Simulation summary

SG4 gives ZrTi3Si4 (space group Cm) a DOS within ~0.2 eV of EF of 0.384 states/eV per atom.
HSE06 gives iron palladium (FePd) (space group I41/amd) (under biaxial strain of +1% in the (001) plane) a DOS within ~0.2 eV of EF of 0.606 states/eV per atom, a spin polarization near the Fermi level of -62.29 %, a max. atomic spin moment ms of 3.513 μB, an E_strain of 1.063 meV atom⁻¹ and an avg. in-plane stress (+ = tension) of 1.389 GPa. Experiment gives unstrained FePd (CuAuI type, P4/mmm) an ordered moment of 2.85 μB (for Fe).